DFT results

At the WC level, Al$_{7}$NiRu$_{6}$ in R$\bar{3}$ shows a density of states within about 0.4 eV of the Fermi energy of 0.694 states/eV per atom.
At the r²SCAN level, CaInMg in P31m shows a density of states within about 0.4 eV of the Fermi energy of 0.537 states/eV per atom.
According to r²SCAN, substitutional vanadium in Rh (rhodium) (dopant: V, 12.5%) has a density of states within about 0.4 eV of the Fermi energy of 1.045 states/eV per atom.
According to HSE06, V6W5Mo in C2/m has a density of states within about 0.4 eV of the Fermi energy of 0.745 states/eV per atom.
At the r²SCAN level, Al$_{6}$CoNi$_{3}$Ru$_{2}$ in P3m1 shows a density of states within about 0.4 eV of the Fermi energy of 0.463 states/eV per atom.
According to GAM, a Zr substitutional on Sc in Cu$_{2}$O$_{4}$Sc in C2/c (1/4 substitution) (remark: doubtful: the cells may differ in a second way, such as a distortion that only some of them made, so their differences needn't come from the stated change) has a density of states within about 0.4 eV of the Fermi energy of 0.396 states/eV per atom.
According to WC, MgCd3Ga5 in Fmm2 has a density of states within about 0.4 eV of the Fermi energy of 0.378 states/eV per atom.
According to r²SCAN, Cu$_{4}$Ge$_{4}$Sc$_{3}$ in C2/m has a density of states within about 0.4 eV of the Fermi energy of 0.237 states/eV per atom.
According to HSE06, CdPd$_{2}$ in P$\bar{1}$ has a density of states within about 0.4 eV of the Fermi energy of 0.251 states/eV per atom.
At the rVV10 level, NaAuGe in Imm2 shows a density of states within about 0.4 eV of the Fermi energy of 0.294 states/eV per atom.
According to PBEsol+D3, Ge$_{11}$Sn in R3 has a density of states within about 0.4 eV of the Fermi energy of 0.085 states/eV per atom.
According to HISS, neutral Au on the Ge site in Au$_{2}$CaGaGe in P4/nmm (periodic cell with 30 atoms) has a density of states within about 0.4 eV of the Fermi energy of 0.335 states/eV per atom.
At the r²SCAN level, Ga$_{3}$In$_{3}$PSb$_{5}$ in Pmm2 shows a density of states within about 0.4 eV of the Fermi energy of 0.039 states/eV per atom.
At the vdW-DF3-opt2 level, Sc6ZnIn in P4/mmm shows a density of states within about 0.4 eV of the Fermi energy of 1.408 states/eV per atom.
According to GFN1-xTB (tight binding), Mo$_{3}$NbSe$_{7}$Te in P1 has a density of states within about 0.4 eV of the Fermi energy of 0.410 states/eV per atom.
At the r²SCAN level, neutral Ag on the In site (site 1 of 2) in AgAu$_{12}$In$_{3}$ in Amm2 (periodic cell with 32 atoms) shows a density of states within about 0.4 eV of the Fermi energy of 0.293 states/eV per atom.
According to PBEsol, Li substituting for Pd in L12 PdCu3 in Pm-3m (1 in 8) has a density of states within about 0.4 eV of the Fermi energy of 0.343 states/eV per atom.
At the mBEEF level, CaRh6Ge3Sb in P-6m2 shows a density of states within about 0.4 eV of the Fermi energy of 0.382 states/eV per atom.
At the HSE06 level, BaCaMgZn in F-43m shows a density of states within about 0.4 eV of the Fermi energy of 0.741 states/eV per atom.
At the r²SCAN level, C$_{2}$Hf$_{3}$N$_{3}$Zr$_{2}$ in Cm shows a density of states within about 0.4 eV of the Fermi energy of 0.233 states/eV per atom.
At the HSE06 level, N$_{3}$Ti$_{4}$ in I4/mmm shows a density of states within about 0.4 eV of the Fermi energy of 0.408 states/eV per atom.
According to r²SCAN, a Pb substitutional on Mo (next to 2 V and 6 W) in Mo$_{6}$VW$_{5}$ in Immm (1/12 substitution) has a density of states within about 0.4 eV of the Fermi energy of 0.523 states/eV per atom.
At the r²SCAN level, neutral Se on the Cr site in Cr$_{3}$Se$_{8}$ in R$\bar{3}$ (periodic cell with 33 atoms) shows a density of states within about 0.4 eV of the Fermi energy of 0.207 states/eV per atom, an electron spin polarization in an energy window around E$_{F}$ of -23.56 %, a total spin moment per cell of 20.11 μB and a largest atomic spin magnetic moment of 3.039 μB.
According to r²SCAN, a neutral Pd-on-Sn antisite (site 2 of 3) in Sr2PdCu3Sn4 in P-4m2 (30-atom cell) has a density of states within about 0.4 eV of the Fermi energy of 0.413 states/eV per atom.
At the LDA level, a neutral U-on-Fe antisite (site 1 of 2) in UFe8Al4 in C2/m (26-atom cell) (remark: doubtful) shows a density of states within about 0.4 eV of the Fermi energy of 1.267 states/eV per atom, an electron spin polarization in an energy window around E$_{F}$ of -22.70 %, a total spin moment per cell of 12.55 μB and a largest atomic spin magnetic moment of 1.792 μB.
According to HSEsol, a Sb substitutional on Ge in GeLaSeY in R3m (1/7 substitution) (remark: doubtful: the average over energy may be far from the value at the Fermi level itself, and can even change the other way) has a density of states within about 0.4 eV of the Fermi energy of 0.138 states/eV per atom.
At the PBEsol level, Cu substituting for Co in CoNi3Al4 in Pmmm (1 in 4) shows a density of states within about 0.4 eV of the Fermi energy of 0.488 states/eV per atom.
According to vdW-DF-cx, Ga$_{3}$Zn$_{7}$ in P$\bar{1}$ has a density of states within about 0.4 eV of the Fermi energy of 0.258 states/eV per atom.
At the vdW-DF3-opt1 level, Ba3MgO in Pm-3m shows a density of states within about 0.4 eV of the Fermi energy of 0.951 states/eV per atom.
At the WC level, a neutral H interstitial in In$_{2}$Ti$_{5}$ in C2/m (periodic cell with 28 atoms) shows a density of states within about 0.4 eV of the Fermi energy of 1.108 states/eV per atom.
According to OFR2, a neutral N vacancy (next to 4 Hf, 1 Nb and 1 V) in Hf2NbVN4 in Cm (32-atom cell) has a density of states within about 0.4 eV of the Fermi energy of 0.309 states/eV per atom.
According to BEEF-vdW, a Co substitutional on Fe (site 2 of 2) in Al$_{4}$Fe$_{3}$Mn in P4/mmm (1/12 substitution) has a density of states within about 0.4 eV of the Fermi energy of 0.904 states/eV per atom, an electron spin polarization in an energy window around E$_{F}$ of -29.74 %, a total spin moment per cell of 16.11 μB and a largest atomic spin magnetic moment of 2.456 μB.